DFT results

Q: What does binary-encounter-Bethe (BEB) theory on Hartree-Fock orbitals with an ωB97M-V threshold give for gaseous Fe(PF3)3 (name: tris(trifluorophosphine)iron) (remark: not checked against measurements; Hartree-Fock's electronic state may differ from DFT's)?
A: The electron-impact ionisation rate coefficient for Maxwellian electrons at kT = 2 eV is 2.5e-16 m³/s, the electron-impact ionisation rate coefficient for Maxwellian electrons at kT = 3 eV is 1.7e-15 m³/s, the electron-impact ionisation rate coefficient for Maxwellian electrons at kT = 5 eV is 1.1e-14 m³/s and the electron-impact ionisation rate coefficient for Maxwellian electrons at kT = 10 eV is 7.4e-14 m³/s.